Computed values

- Al(CH₃)₃F on Mo(321): rev-vdW-DF2 (remark: this method missed its lab check; a bond is so stretched that an adsorbate may be little more than its pieces) E_form using solid Al and CH₄, HF and H₂ gases as references -1.58 eV
- Ti(CH3CH(CH3)O)4(NH) adsorbed on N/Ti-terminated TiN(100): RPBE//rev-vdW-DF2 (remark: the same calculation in rev-vdW-DF2 missed its lab check) formation energy relative to Ti(s), CH₄(g), H₂O(g), NH₃(g) and H₂(g) 6.57 eV
- CH₂CHCHC on Al/Sc-terminated Al₃Sc(111): rev-vdW-DF2 (remark: this method missed its lab check) E_f (vs. CH₄(g), H₂(g)) 4.16 eV
- O vacancy close to the o-Hf₀.₅Zr₀.₅O₂(100)/a-SiO₂ heterointerface, 2.1 Å into the amorphous SiO2 from interface 2, at a site bonded to 2 Si, Fermi level at the VBM of orthorhombic Hf0.5Zr0.5O2, against O2 molecules: HSE (remark: one site in one model; not checked against measurements) defect formation energy in charge state +1 4.60 eV, defect formation energy in charge state 0 5.17 eV
- interstitial F in amorphous InGaZnO4 (cooled at 3 K/ps), at a site where it rests at charge -1 as a fluoride ion, with F bonded to Zn at 2.05 Å, Zn at 2.20 Å, In at 2.31 Å, In at 2.51 Å, Fermi level at the conduction band minimum, against ½F2: HSE06 (relaxed in HSE06) (remark: a learned potential made the glass; not checked against measurements; one site in one model; includes a lasting rearrangement of the glass) formation energy in charge state -1 -2.97 eV
- CH₃C(O)O on Ir(211): RPBE//rev-vdW-DF2 (remark: the same calculation in rev-vdW-DF2 missed its lab check) formation energy w.r.t. CH₄(g) + H₂O(g) + H₂(g) 1.66 eV
- CH₃CO on Ru(101̄5): RPBE//rev-vdW-DF2 (remark: the same calculation in rev-vdW-DF2 missed its lab check) formation energy w.r.t. CH₄(g) + H₂O(g) + H₂(g) 2.12 eV
- BHN(C(CH3)(NCH3))(CH3) adsorbed on Cu(111): RPBE//rev-vdW-DF2 (remark: the same calculation in rev-vdW-DF2 missed its lab check) formation energy relative to BH₃(g), NH₃(g), CH₄(g) and H₂(g) 4.78 eV
- N dopant at the O site of amorphous Ga-Zn-O with cation ratio Ga:Zn = 1:1, at an O site with original Ga–O bond lengths of 1.88, 1.88 and 1.97 Å, EF at the CBM, referenced to ½N₂ and ½O₂: DD-PBE0 (remark: a learned potential made the glass; not checked against measurements, and a related check on crystals missed; one site in one model) formation energy in charge state +1 6.68 eV, formation energy in charge state -1 2.50 eV
- interstitial H near the Al₂O₃/Al₀.₂₅Ga₀.₇₅N(0001) interface, 3.8 Å into the amorphous Al2O3 from interface 1, the Ga face, (0001), of Al0.25Ga0.75N against Al2O3, bonded to 1 O at charge +1, bonded to 2 Al at charge -1, Fermi level at the VBM of Al0.25Ga0.75N, against H2 molecules: HISS (remark: one site in one model; not checked against measurements) defect formation energy in charge state 0 2.39 eV, defect formation energy in charge state -1 4.11 eV
- Co(CH3C(O)CHC(CH2)O)(acac) adsorbed on Co/Si-terminated CoSi(100), acac: acetylacetonate: RPBE//rev-vdW-DF2 (remark: the same calculation in rev-vdW-DF2 missed its lab check) E_form using solid Co and CH₄, H₂O and H₂ gases as references 13.46 eV
- O_i in amorphous Ga₂O₃, EF = Ec, μ = ½E(O₂), O_a–O_b peroxo species when q = 0, r(O_a–Ga) = 1.86, 2.16 Å, r(O_b–Ga) = 1.90, 2.16 Å: HSE06 (relaxed in HSE06) (remark: a learned potential made the glass; not checked against measurements, and a related check on crystals missed; one site in one model) formation energy in charge state 0 0.80 eV, formation energy in charge state -1 0.20 eV, formation energy in charge state -2 -1.75 eV
- CHCHCHCHC adsorbed on CsCl-type RuSi(110) with Ru/Si termination: RPBE//rev-vdW-DF2 (remark: the same calculation in rev-vdW-DF2 missed its lab check; the surface itself rearranges) E_f (vs. CH₄(g), H₂(g)) 7.54 eV
- chlorine incorporated in place of oxygen in an amorphous oxide of In, Ga and Zn in the atomic ratio 1:1:2, O site originally coordinated by Zn (1.97 Å) and three In (2.12, 2.17, 2.30 Å), EF at the CBM, referenced to ½Cl₂ and ½O₂: HISS (remark: a learned potential made the glass; not checked against measurements; one site in one model; includes a lasting rearrangement of the glass) formation energy in charge state +1 2.56 eV, formation energy in charge state -1 1.91 eV
- adsorbed CH₂CHC on silicon-terminated MoSi₂(101̄1) (hexagonal polymorph): optB88-vdW//rev-vdW-DF2 (remark: the same calculation in rev-vdW-DF2 missed its lab check) E_f (vs. CH₄(g), H₂(g)) 2.98 eV
- OH adsorbed on Ni-terminated δ-Ni2Si(100) (axes b < a < c): rev-vdW-DF2 (remark: this method missed its lab check) E_f (vs. H₂O(g), H₂(g)) -0.66 eV
- SiClCH2CHCH2 adsorbed on Si-terminated NiSi2(111): r²SCAN+rVV10//rev-vdW-DF2 (remark: the same calculation in rev-vdW-DF2 missed its lab check) formation energy relative to CH₄(g), SiH₄(g), HCl(g) and H₂(g) 1.05 eV
- atomically adsorbed carbon on CO-covered CoSi₂(111) (Si-terminated, initial CO coverage 3.6/nm²), slab cell with a surface area of 1.12 nm²: r²SCAN+rVV10//rev-vdW-DF2 (remark: the same calculation in rev-vdW-DF2 missed its lab check on clean surfaces) E_f (vs. CH₄(g), H₂(g)) 3.87 eV
- fluorine incorporated in place of oxygen in an amorphous oxide of In, Ga and Zn in the atomic ratio 2:2:1, O site, originally CN = 3 with r(O–Ga) = 1.87, 1.90 Å and r(O–In) = 2.33 Å, EC − EF = 0, w.r.t. ½F₂ and ½O₂: DD-PBE0 (remark: a learned potential made the glass; not checked against measurements; one site in one model) formation energy in charge state +1 -0.45 eV, formation energy in charge state -1 0.89 eV
- F on O's site in amorphous In-Ga oxide (In:Ga = 1:1), at an O site originally bonded to Ga at 1.85 Å, Ga at 1.88 Å, Ga at 2.04 Å, Fermi level at the conduction band minimum, against ½F2 and ½O2: HISS (remark: a learned potential made the glass; not checked against measurements; one site in one model; includes a lasting rearrangement of the glass) formation energy in charge state +1 -0.33 eV
- Al(C₂H₅)Br adsorbed on the (110) facet of Al₃Ti with Al as the terminating layer: r²SCAN+rVV10//rev-vdW-DF2 (remark: the same calculation in rev-vdW-DF2 missed its lab check) E_form using solid Al and HBr, CH₄ and H₂ gases as references -0.96 eV
- chlorine incorporated in place of oxygen in an amorphous oxide of In, Ga and Zn in the atomic ratio 5:1:6, O site, originally CN = 3 with r(O–Zn) = 1.90, 1.93 Å and r(O–In) = 2.09 Å, EC − EF = 0, w.r.t. ½Cl₂ and ½O₂: r²SCAN (remark: a learned potential made the glass; not checked against measurements; one site in one model; includes a lasting rearrangement of the glass) formation energy in charge state +1 0.75 eV
- cyclo[CCHCHCHCHCH] adsorbed on Al-terminated RuAl(100) precovered with 7.4 Al per nm², 1.07 nm² cell: optB88-vdW//rev-vdW-DF2 (remark: the same calculation in rev-vdW-DF2 missed its lab check on clean surfaces) E_f (vs. CH₄(g), H₂(g)) 5.88 eV, change in adsorption energy relative to the clean surface (positive = weaker binding) -0.03 eV
- H* on Rh(111) with 6.0 pre-adsorbed CH₃* per nm², slab cell with a surface area of 1.01 nm²: RPBE//rev-vdW-DF2 (remark: the same calculation in rev-vdW-DF2 missed its lab check on clean surfaces; the search may have missed a lower arrangement of the layer) E_f [reference species: H₂(g)] -0.41 eV, change in adsorption energy relative to the clean surface (positive = weaker binding) -0.04 eV
- CH3CH(C)CH3 adsorbed on Al/Co-terminated CoAl(110): rev-vdW-DF2 (remark: this method missed its lab check) E_f (vs. CH₄(g), H₂(g)) 2.21 eV
- one added water molecule (whole or as two hydroxyls) in amorphous In-Ga oxide (In:Ga = 3:1), at a site beside a void where it rests at charge 0 as two hydroxyls, with O bonded to Ga at 1.85 Å, In at 2.14 Å, and O bonded to In at 2.13 Å, In at 2.63 Å, Fermi level at the conduction band minimum, against water vapour: HISS (remark: a learned potential made the glass; not checked against measurements, and a related check on crystals missed; without dispersion; one site in one model) formation energy in charge state 0 -0.98 eV
- near-interfacial H_i defect in an a-Al₂O₃/a-InGa₃Zn₂O₈ stack, 0.6 Å inside a-InGa₃Zn₂O₈ from interface 1, coordinated by 1 O (q = +1) or 1 Zn (q = -1), EF = EV of a-InGa₃Zn₂O₈, H₂ molecule reference: r²SCAN (remark: one site in one model; not checked against measurements) defect formation energy in charge state +1 -2.14 eV, defect formation energy in charge state 0 2.08 eV, defect formation energy in charge state -1 2.92 eV
- interstitial O₂ molecule in a-InGaZnO of composition In:Ga:Zn = 2:1:2, site: beside a void, species at charge 0: triplet O₂, metal bonds: none for one O and Zn at 2.44 Å for the other, Fermi level: CBM, reference: O₂ gas: HSE (remark: a learned potential made the glass; not checked against measurements, and a related check on crystals missed; without dispersion; one site in one model) formation energy in charge state 0 1.10 eV
- N dopant at the O site of amorphous In-Ga-O with cation ratio In:Ga = 1:2, O site originally coordinated by Ga (1.82 Å) and two In (2.10, 2.21 Å), EF at the CBM, referenced to ½N₂ and ½O₂: r²SCAN (remark: a learned potential made the glass; not checked against measurements, and a related check on crystals missed; a single hole may be bound too weakly; one site in one model) formation energy in charge state 0 4.51 eV
- molecular N₂ interstitial defect in amorphous InZnO (In/Zn = 2/1), at a site beside a void where it rests at charge 0 as an N2 molecule, with N bonded to Zn at 2.14 Å, and N bonded to Zn at 2.24 Å, Fermi level at the conduction band minimum, against N2 gas: HSE06 (relaxed in HSE06) (remark: a learned potential made the glass; not checked against measurements; without dispersion; one site in one model) formation energy in charge state 0 1.75 eV
- SiI₂N(CH₃)₂ adsorbed on the (101̄2) facet of NbSi₂ with Si as the terminating layer: RPBE//rev-vdW-DF2 (remark: the same calculation in rev-vdW-DF2 missed its lab check; some starts fell apart, so it may be short-lived) formation energy with respect to gaseous CH₄, NH₃, SiH₄, HI and H₂ 0.44 eV
- Al(N(CH3)2)(hfac) adsorbed on Al-terminated θ-CuAl2(001), hfac: hexafluoroacetylacetonate: r²SCAN+rVV10//rev-vdW-DF2 (remark: the same calculation in rev-vdW-DF2 missed its lab check) formation energy (against Al(s), CH4(g), NH3(g), H2O(g), HF(g) and H2(g)) 7.68 eV